DFT results

formula	symmetry	case	theory	remark	result
trigonal tellurium	-	neutral Te(i), supercell of 27 atoms	PBE+D3(BJ)	-	largest displacement of a host atom 1.736 Å
L10 PtZn	-	(110) face, 6.1-Å-thick slab	DFT-LDA	doubtful	average DOS within approximately ±0.2 eV of the Fermi level 0.331 states/eV per atom
NbNi3	Pmmn	(100) surface, 8.4 Å film	r²SCAN	-	WF 4.77 eV
B-phase vanadium dioxide	-	(001) face, 18.5-Å-thick slab	GGA-PBE	-	net spin moment 0.33 μB/atom
tantalum phosphide	No. 109	(110) face, 5.9-Å-thick slab	r²SCAN	doubtful: it includes the strain energy of another functional's geometry	E_surf 2.38 J/m²
TaNbP2	Pc	(010) surface, 9.4 Å film	optB88-vdW	-	WF 3.91 eV
HfNbCN	P3m1	neutral Nb vacancy, 36-atom cell, from the pure elements	GGA-PBE	-	defect formation enthalpy ΔHf 5.24 eV
TaNbC2	C2/m	(100) surface, 6.3 Å film	GGA-PBE	-	WF 4.13 eV
Al	Fm-3m	Cd substituting for Al, 3.7% Cd	r²SCAN	-	unit-cell parameter a 4.011 Å; ⟨dNN⟩ (dopant site, 12-fold coordination) 2.871 Å; change in average atomic volume 1.650 %
stibnite Sb2S3	Pnma	sheet, 1 layer	PET-OMAD-S+D3(BJ) (machine-learned potential)	-	energy of cleavage 0.83 J/m²
Ge3Sn	No. 12	(110) face, 4.0 Å thick hydrogen-passivated film	GGA-PBEsol	-	distance between the slab's top and bottom atomic planes, not counting H 4.042 Å; d_min (non-H atoms only) 2.424 Å
scandium aluminate	No. 161	(11-20) face, 5.1-Å-thick slab	GGA-PBE	-	conduction band minimum below the vacuum level 2.60 eV
INi2P	No. 31	(100) face, 7.0-Å-thick slab	r²SCAN+rVV10	doubtful: it includes the strain energy of another functional's geometry	E_surf 0.32 J/m²
MoTaW	No. 107	neutral H(i), 27-atom host supercell, chemical potentials taken from the elemental phases	GGA-PBE	doubtful: it includes the strain energy of another functional's geometry	defect formation enthalpy ΔHf 0.33 eV
Bi3SbSe3Te3	-	freestanding sheet	revPBE	doubtful: it includes the strain energy of another functional's geometry	ΔHf -0.24 eV atom⁻¹
C38-type manganese aluminum germanide	-	(100) face, 5.8-Å-thick slab	DFT-LDA	-	net spin moment 0.85 μB/atom